* monoclinic V₉Ir in C2/m: DFT-r2SCAN elastic modulus c11 310 GPa, elastic modulus c12 159 GPa, elastic modulus c13 182 GPa, elastic modulus c22 285 GPa, elastic modulus c23 205 GPa, elastic modulus c33 272 GPa
* monoclinic TaRh₂Te₆ in C2/m: r²SCAN+rVV10 absorption cross section per unit volume of a small sphere in water from 400 to 700 nm 16 μm²/μm³, absorption cross section per unit volume of a small sphere in water from 700 to 1350 nm 6.0 μm²/μm³